Calculations on a freestanding 1.1 nm (11-20) film of hexagonal Co (P63/mmc) (9-layer slab) with r²SCAN on rescaled PBEsol geometries (remark: this method missed its lab check on elements' work functions) yield a work function Φ of 4.50 eV.